two H sitting in one O vacancy of amorphous In-Ga-Zn oxide having In:Ga:Zn = 3:1:1, site mean
functional: HSE06 + transition-state theory with r²SCAN prefactors
remark: a learned potential made the glass; not checked against measurements; a larger cell would probably lower r2SCAN's barrier at most sites
log10 of the lowest-barrier hop's rate per second (charge 0, from two H on metals to H2, at 100 °C): -1.4
log10 of the lowest-barrier hop's rate per second (charge 0, from two H on metals to H2, at 250 °C): 2.7
log10 of the lowest-barrier hop's rate per second (charge 0, from two H on metals to H2, at 400 °C): 5.1

La-substituted wurtzite AlN (8.33% of all cation sites) with substitution limited to every second c-plane cation layer, Al₄₄La₄N₄₈ cell at zero stress, uniform ferroelectric switching through the h-BN-like structure
functional: LDA
remark: not checked against measurements
switching barrier: 277.3 meV per formula unit
energy of the reversed state relative to the start, with the dopants left in place: 0.0 meV per formula unit
spontaneous polarization (half the charge switched along c): 129.5 μC/cm²

H-terminated 4H-SiC(0001̄) with bilayer steps, reaction NH2(g) + H* → NH3(g) (abstraction by a radical) at a surface Si atom at a step's edge, 2.62 nm² simulation cell
functional: RPBE//r²SCAN+rVV10
remark: r2SCAN+rVV10 missed its lab check on barriers; no saddle was found
overall barrier (largest rise from any state to a later one, desorption included): 0.00 eV

T-phase (P4mm) bulk BaTiO₃, zero external stress
functional: PBEsol on r²SCAN+rVV10 geometries
remark: not checked against measurements
calculated band gap: 1.83 eV